Calculations on orthorhombic CdHgS$_2$(010) surface (Pmc2$_1$) (21.5 Å thick) with WC (remark: doubtful: it includes the strain energy of another functional's geometry) yield an E$_{surf}$ of 0.23 J m-2.

With r2SCAN meta-GGA, we obtain for the (101) surface of Ba4Sr4Ca5 (I4/m) (11.0 Å film) an E$_{surf}$ of 0.44 J m-2.

Calculations on orthorhombic P$_4$N$_6$O(010) surface (Pnnm) (10.3 Å thick) with BLYP (remark: doubtful: it includes the strain energy of another functional's geometry) yield an E$_{surf}$ of 0.98 J m-2.

Calculations on the (101) surface of NaPoSe2 (I41/amd) (10.7 Å film) with r²SCAN+SOC (remark: doubtful: it includes the strain energy of another functional's geometry) yield an E$_{surf}$ of 0.26 J m-2.

Calculations on full-Heusler MnFe$_2$Ge(110) surface (7.9 Å thick) with SevenNet-l3i5 (machine-learned potential) yield an E$_{surf}$ of 1.46 J m-2.

With HSE06 hybrid DFT, we obtain for the (101) surface of La2PdGa10 (I4/mmm) (4.3 Å film) (remark: doubtful: it includes the strain energy of another functional's geometry) an E$_{surf}$ of 0.96 J m-2.

Calculations on the (101) surface of Nb2Rh (I4/mcm) (4.0 Å film) with HSE06 hybrid DFT (remark: doubtful: it includes the strain energy of another functional's geometry) yield an E$_{surf}$ of 2.40 J m-2.

Calculations on rhombohedral YScCS(11-20) surface (R3m) (8.9 Å thick) with MACE-MPA-0 (machine-learned potential) yield an E$_{surf}$ of 1.60 J m-2.

With rMS-RPBEl, we obtain for monoclinic Y$_2$Cr$_2$C$_3$(010) surface (C2/m) (5.0 Å thick) (remark: doubtful: it includes the strain energy of another functional's geometry) an E$_{surf}$ of 1.95 J m-2.

Calculations on α-TiCu$_4$(100) surface (11.6 Å thick) with HSE06 hybrid DFT (remark: doubtful: it includes the strain energy of another functional's geometry) yield an E$_{surf}$ of 2.15 J m-2.

With BLYP, we obtain for monoclinic Pd$_2$In(110) surface (C2/m) (7.4 Å thick) (remark: doubtful: it includes the strain energy of another functional's geometry) an E$_{surf}$ of 0.81 J m-2.

Calculations on tetragonal YZr$_2$N$_3$(001) surface (I4/mmm) (13.9 Å thick) with r²SCAN+D3(BJ) yield an E$_{surf}$ of 2.05 J m-2.

Calculations on tetragonal Ti$_4$MoC$_4$(100) surface (I4/m) (6.8 Å thick) with DFT (PBEsol) yield an E$_{surf}$ of 2.78 J m-2.

Calculations on the (001) surface of NiAu6Cu5 (Immm) (6.0 Å film) with PET-OMat-S (machine-learned potential) yield an E$_{surf}$ of 1.13 J m-2.

Calculations on hexagonal K$_4$MgCdSn$_2$(11-20) surface (P-6m2) (7.8 Å thick) with r2SCAN meta-GGA yield an E$_{surf}$ of 0.35 J m-2.

With vdW-DF-cx, we obtain for rhombohedral Fe$_3$Ga$_2$(11-20) surface (R-3m) (4.0 Å thick) (remark: doubtful: it includes the strain energy of another functional's geometry) an E$_{surf}$ of 2.06 J m-2.